Crystal, Symmetry, experiment, Theory, Result
CdSiB2O6, #148, -, "r²SCAN, of the electrons alone, at long wavelengths", RI 1.804; double refraction 0.085
sodium neodymium titanium oxide NaNdTi2O6, #26, -, "r²SCAN, of the electrons alone, at long wavelengths", RI 2.331; double refraction 0.042
NaGe2N3, #36, -, "r²SCAN, of the electrons alone, at long wavelengths", RI 2.162; double refraction 0.088
NaLi3S2O8, #4, -, "r²SCAN, of the electrons alone, at long wavelengths", RI 1.457; double refraction 0.008
Ag2BaGeS4, #121, -, "r²SCAN, of the electrons alone, at long wavelengths", RI 2.451; double refraction 0.218
Ba4Pb3O10, Cmce, -, "r²SCAN, of the electrons alone, at long wavelengths", RI 2.417; double refraction 0.056
NaPb2SbTe4, C2/m, -, "r²SCAN, of the electrons alone, at long wavelengths", RI 4.546; double refraction 1.065
HgPbP2Se6, #2, -, "r²SCAN, of the electrons alone, at long wavelengths", RI 2.776; double refraction 0.607
nickel phosphide NiP2, #148, -, "r²SCAN, of the electrons alone, at long wavelengths", RI 4.973; double refraction 0.722
Li6MgBr6Cl2, Fm-3m, -, "r²SCAN, of the electrons alone, at long wavelengths", RI 1.760; double refraction 0.000
sodium beryllium zinc phosphide Na2BeZnP2, #72, -, "r²SCAN, of the electrons alone", RI 2.689
BaGeF6, #166, -, "r²SCAN, of the electrons alone, at long wavelengths", RI 1.500; double refraction 0.027
potassium selenide K2Se3, #36, -, "r²SCAN, of the electrons alone", RI 2.322; double refraction 0.832
Be2TiO4, P21212, -, "r²SCAN, of the electrons alone, at long wavelengths", RI 2.123; double refraction 0.152
Cs2HgF4, I4/mmm, -, "r²SCAN, of the electrons alone, at long wavelengths", RI 1.599; double refraction 0.025
HoScO3, Pnma, -, "r²SCAN, of the electrons alone, at long wavelengths", RI 2.085; double refraction 0.056
lithium silver bromide LiAgBr2, #31, -, "r²SCAN, of the electrons alone, at long wavelengths", RI 1.806; double refraction 0.010
Na2HPO4, #31, "Na2HPO4 (nahpoite, P21/m): refractive index = 1.49 (at 589 nm, least principal value)", "r²SCAN, of the electrons alone, at long wavelengths", RI 1.447; double refraction 0.058
Ta3O6N, #9, -, "r²SCAN, of the electrons alone, at long wavelengths", RI 2.440; double refraction 0.179
TiNa2OBr4, #44, -, "r²SCAN, of the electrons alone, at long wavelengths", RI 1.811; double refraction 0.120
potassium bismuth tungsten oxide K5BiWO4, #4, -, "r²SCAN, of the electrons alone, at long wavelengths", RI 2.184; double refraction 0.250
yttrium bismuth vanadium oxide YBiV2O8, #82, -, "r²SCAN, of the electrons alone, at long wavelengths", RI 2.355; double refraction 0.153
MgClF, P4/nmm, -, "r²SCAN, of the electrons alone, at long wavelengths", RI 1.641; double refraction 0.089
sodium lithium tungsten oxide Na3LiWO5, #2, -, "r²SCAN, of the electrons alone, at long wavelengths", RI 1.791; double refraction 0.085
zinc-blende BP, F-43m, "refractive index = 3.3 (at 496 nm, 298 K, Brewster angle)", "r²SCAN, of the electrons alone", RI 2.957; double refraction 0.000
aluminum oxide Al2O3, #60, "Al2O3 (corundum, R-3c): size of the birefringence = 0.008 (single crystal, visible); Al2O3 (phase not stated): refractive index = 1.76 (mean index)", "r²SCAN, of the electrons alone, at long wavelengths", RI 1.784; double refraction 0.003
CuPSe, Cmc21, -, "r²SCAN, of the electrons alone", RI 3.645; double refraction 0.411
Hf2N2S, #71, -, "r²SCAN, of the electrons alone, at long wavelengths", RI 2.662; double refraction 0.435
Cu2SiSe3, #9, -, "r²SCAN, of the electrons alone", RI 3.213; double refraction 0.243
rhombohedral AgBiSe2, R-3m, -, "r²SCAN, of the electrons alone, at long wavelengths", RI 4.321; double refraction 0.489
NaNO2, #44, "refractive index = 1.354 (orthorhombic, at 589 nm, least principal value)", "r²SCAN, of the electrons alone", RI 1.479; double refraction 0.289
magnesium hafnium fluoride MgHfF6, #148, -, "r²SCAN, of the electrons alone, at long wavelengths", RI 1.405; double refraction 0.001